Task: estimate the PBEsol result for a neutral Ag vacancy in AgCuGa2Se4 in I-4 (32-atom cell).
Answer: average displacement of first-nearest-neighbor atoms away from the defect site -0.222 angstrom and largest host-atom relaxation distance 0.230 angstrom

Q: What does PBE give for a neutral strontium vacancy defect (Vac_Sr) in BaO8P2Sr2 in R-3m (26-atom simulation cell)?
A: The average displacement of first-nearest-neighbor atoms away from the defect site is 0.056 angstrom and the largest host-atom relaxation distance is 0.383 angstrom.

Task: estimate the PBE result for a neutral copper vacancy defect (Vac_Cu) (next to 12 Cu) in CuPt in P4/mmm (24-atom simulation cell).
Answer: average displacement of first-nearest-neighbor atoms away from the defect site -0.041 angstrom and largest host-atom relaxation distance 0.062 angstrom

Task: estimate the PBEsol result for a neutral aluminum vacancy defect (Vac_Al) in AlAsB2Sb2 in P3m1 (24-atom simulation cell).
Answer: average displacement of first-nearest-neighbor atoms away from the defect site -0.243 angstrom and largest host-atom relaxation distance 0.303 angstrom